Simulation summary

Sc4AsSbBi2 (space group P2/m), tin replacing bismuth (SnBi) (site 1 of 2), substitution level 1/8 by PBEsol => density of states within about 0.4 eV of the Fermi level 0.309 states/eV per atom
ordered Zr0.5Ti0.5Pd, (110)-oriented slab, thickness: approx. 13 Å, indexing: ordered cell, substitution: Zn for outermost Pd by PBEsol => mean distance to the nearest neighbour 2.703 Å, height between the outermost atoms 10.87 Å, distance from a replaced site to the nearest atom of the rest of the film 2.668 Å
Pt2Au (space group P-3m1), (0001) surface, 13.9 Å film by PBEsol => work function 6.0 eV
SrCd6ZnAg3 (space group Amm2) by PET-OMat-S (machine-learned potential) => volume 23 Å³ per atom
CaAl2O4 (space group P21/m), P substituting for O (site 2 of 4), 3.12% P by B3PW91 => computed gap between filled and empty levels 2.474 eV, net spin moment of the cell 1 μB, largest spin moment on one atom 0.351 μB
Mo2Rh3Co3 (space group P-6m2), neutral antisite cobalt on the molybdenum sublattice (CoMo) (site 2 of 2), 24-site supercell, all Δμ = 0 relative to the elemental phases by r²SCAN+rVV10 => formation energy 0.4 eV
PdNi3 (space group R-3m), (10-10) surface, 5.2 Å film by SOGGA (remark: doubtful: it includes the strain energy of another functional's geometry) => surface energy 2.4 J/m²
CaLaFe2O6 (space group R32), neutral iron vacancy (VFe), 40-site supercell, all Δμ = 0 relative to the elemental phases by HSE06 (remark: doubtful: it includes the strain energy of another functional's geometry) => formation energy 6.0 eV
MgTi2C (space group R-3m), (11-20) surface, 6.1 Å film by HSE06 => density of states within about 0.2 eV of the Fermi level 0.692 states/eV per atom
TiRhCuSn(110) surface (space group F-43m), 4.4 Å thick by HISS+SOC => computed band gap 0.0 eV
Ir4Cu (space group I4/m), silver replacing copper (AgCu), substitution level 1/8 by r²SCAN+SOC => density of states within about 0.4 eV of the Fermi level 0.899 states/eV per atom
Ti3Rh2NiGaAl2 (space group Amm2) by PBEsol => bulk modulus 170 GPa
Nb3WPt2Al6 (space group R3m) by r2SCAN => bulk modulus 189 GPa
TiNbCAs (space group P-3m1), neutral antisite carbon on the arsenic sublattice (CAs), 32-atom supercell by optB88-vdW => density of states within about 0.4 eV of the Fermi level 0.336 states/eV per atom
barium tungsten oxide (space group C2/c), silicon replacing oxygen (SiO), substitution level 1/16 by LDA (remark: doubtful: the cells may differ in a second way, such as a distortion that only some of them made, so their differences needn't come from the stated change) => computed widest gap near the Fermi level 1.064 eV, computed gap between filled and empty levels 0.229 eV
SrAu4Sn (space group F-43m), lanthanum replacing strontium (LaSr), substitution level 1/4 by HSE06 (remark: doubtful: it includes the strain energy of another functional's geometry) => substitution energy -0.7 eV
Mg2HfTiN4 (space group P2/m), zirconium replacing hafnium (ZrHf), substitution level 1/4 by HSE06 => computed widest gap near the Fermi level 1.583 eV, computed gap between filled and empty levels 1.583 eV
Be2Si2As3P (space group C2) by r2SCAN => transverse speed of sound in a polycrystal 4.233 km/s, elastic Debye temperature 527.4 K
MnPd9Ni2 (space group P4/mmm), neutral Mn-on-Pd antisite (site 1 of 4), 48-atom cell by r2SCAN => mean outward shift of the defect site's first shell of neighbours -0.010 Å, largest shift of a host atom 0.085 Å
V3W3Mo2 (space group Immm) by mBEEF (remark: doubtful: it includes the strain energy of another functional's geometry) => formation energy -0.1 eV per atom
ZrSe5 (space group Cmcm), 2D sheet, 1-layer slab by LDA (remark: doubtful) => work function 5.2 eV
ZnCuAl4O8 (space group F-43m) by r²SCAN+D3(BJ) (remark: doubtful: it includes the strain energy of another functional's geometry) => energy of mixing from ZnAl2O4 and CuAl2O4 in the Fd-3m structure 2.716 meV/atom
RhSn2, (101)-oriented slab, thickness ~11 Å, Ga replacing the outermost Sn atoms by PBEsol => mean distance to the nearest neighbour 2.663 Å, height between the outermost atoms 8.604 Å, distance from a replaced site to the nearest atom of the rest of the film 2.599 Å
cesium bisulfide(101) surface (space group I4/m), 6.0 Å thick by PBEsol => computed smallest direct gap 3.284 eV
Hf3PdNi2Al3(10-10) surface (space group P-62m), 12.0 Å thick by HSE06 => density of states within about 0.2 eV of the Fermi level 0.379 states/eV per atom
chalcopyrite-type zinc tin antimonide, copper replacing tin (CuSn), substitution level 1/8 by PBEsol => substitution energy 1.0 eV
YCuAl2 (space group C2/m), neutral copper vacancy (VCu) (site 1 of 2), 36-atom supercell by r2SCAN => mean outward shift of the defect site's first shell of neighbours 0.031 Å, largest shift of a host atom 0.035 Å
cubic Laves phase TiCr2, antimony replacing titanium (SbTi), substitution level 1/8 by BLYP => substitution energy 1.2 eV
Fe7GaAl4 (space group P-3m1) by PBEsol+DMFT => largest lasting moment of a d shell in the paramagnet 1.346 μB, largest instantaneous moment of a d shell 2.110 μB
scandium sesquiselenide (space group P-3m1) by PET-OMAD-S+D3(BJ) (machine-learned potential) => elastic constant C44 10.31 GPa, Poisson's ratio (Hill average) 0.301
In4Ga2N3As3 (space group P3m1), Mg substituting for In (site 4 of 4), 1 in 16 by vdW-DF3-opt2 => density of states within about 0.4 eV of the Fermi level 0.148 states/eV per atom
platinum(IV) selenide (space group R-3m) by r²SCAN+rVV10 => computed band gap 0.2 eV; vs experiment: PtSe2 (1T, P-3m1): band gap = 0.62 eV (film, bilayer, scanning tunneling spectroscopy)